We ran DFT (LDA) on a free-standing 2D crystal of Janus SnSSe (thickness of 3 layers) (remark: doubtful) and found that its electron affinity (EA) is 5.3 eV.
We ran DFT (LDA) on CaPbI4 (space group P2/m) (remark: doubtful: it includes the strain energy of another functional's geometry) and found that its alloy formation enthalpy from the P-3m1 parent compounds PbI2 and CaI2 is -0.180 meV atom⁻¹.
We ran revPBE on a Cs2O(11-20) slab (space group R-3m) (slab thickness = 10.7 Å) and found that its valence band maximum below the vacuum level is 1.9 eV.
We ran DFT-PBE on CuSe (space group P6_3/mmc) and found that its cell length a is 3.872 Å, its c is 5.328 Å, its density ρ is 6.842 g/cm^3, its average nearest-neighbor distance is 2.602 Å and its shortest interatomic distance is 2.602 Å. In the lab, CuSe (klockmannite, P63/mmc) shows a density of 5.99 g/cm³ (natural mineral).